First-principles data

Task: estimate the DFT-PBEsol result for a (110)-oriented film of TiRh8 (≈11-Å-thick layer, film plane {100} in the underlying cubic frame, outermost Rh exchanged for Pd).
Answer: mean distance to the nearest neighbour 2.646 Å, height between the outermost atoms 9.471 Å and distance from a replaced site to the nearest atom of the rest of the film 2.669 Å

Q: What does DFT-PBEsol give for Zr2Pt2AlBi (I-42d) (remark: doubtful)?
A: The hole mass (harmonic mean over directions) is 1.300 m_e.

Task: estimate the DFT-PBEsol result for ordered Mg0.2Zn0.8O (Immm, No. 71).
Answer: bulk modulus 181 GPa

Q: What does r²SCAN+D3(BJ) give for a 2D sheet of ordered Hf0.5Zr0.5S0.5Se1.5 (Cm, No. 8) (1 layer thick)?
A: The formation energy is -1.56 eV/atom.